Simulation summary

Crystal  Space group  Case  Functional  Result
Ru2S3Se  P21  start: r²SCAN  GW (G0W0@r²SCAN)  calculated band gap 0.9 eV
GaGePd4  Pnma  -  r²SCAN  energy of the cheapest swap of two unlike atoms -0.02 eV
C6F4O2  P21/c  gap: G0W0  G0W0@r²SCAN  calculated least direct gap by G0W0, before the exciton 4.38 eV
CuHgTe2  I-42d  -  HSE06+D3  calculated band gap 0.0 eV
Hf2InN  P63/mmc  -  LDA  magnetic moment 0.0 μB/atom
O4SiTi  F-43m  -  HSE06  calculated least direct gap 6.12 eV
sulvanite-type Cu3TaSe4  P-43m  -  r²SCAN  volume 23 Å³/atom
AlCNSi  P3m1  -  r²SCAN+rVV10  volume 10 Å³/atom